First-principles data

r2SCAN meta-GGA run on low-density a-InGaZnO4 model with ρ = 5.24 g·cm⁻³, O atom (bonded to 1 In, 1 Ga and 2 Zn; 2.69 Å from the defect) at an O vacancy holding one H (charge -1; as H on metal; the missing O was bonded to 2 In and 1 Ga; nearest metals In at 1.6 Å, In at 2.0 Å, In at 2.9 Å, In at 3.5 Å and Ga at 3.5 Å) (remark: such values missed their lab check; a learned potential made the glass; metals trap two of the electrons, and in HSE06 such forms are almost never as stable as charge +1) finished: quadrupole coupling C_Q of ¹⁷O = -1.49 MHz, field-gradient asymmetry η = 0.28
r²SCAN+rVV10 run on a-SiO2 (4.1 OH/nm²), surface O atom (bonded to H and Si; 0.4 Å below the surface's top heavy atom; one of 4 alike) (remark: one small patch, and a learned potential made the glass; the surface is metastable, as it has a lower form) finished: bond length O-H = 0.96 Å, bond length O-Si = 1.62 Å